First-principles data

Crystal & System & Functional & Remark & log10 of the unblocked reaction probability per gas-surface encounter at 300 °C (no blocking by the layer) \\
\hline
the reaction Si2H6* → SiH3SiH2* + H* on Mo(110) precovered with 8.0 O per nm² & 1.12 nm² cell & harmonic transition-state theory on rev-vdW-DF2 & this method missed its lab check on clean surfaces' barriers; the layer rearranges into a higher form than its reference, and a lower one may exist & 0.0 \\
reaction Rh(acac)(cod)* → Rh(cod)* + acac* on Rh(111) precovered with 3.8 NH per nm² & 1.57 nm² cell, acac: acetylacetonate, cod: 1,5-cyclooctadiene & harmonic transition-state theory on RPBE//rev-vdW-DF2 & any barrier to entering the layer is left out; DFT didn't follow the whole path; may be too fast, as any rise to the separated fragments isn't counted & -22.2 \\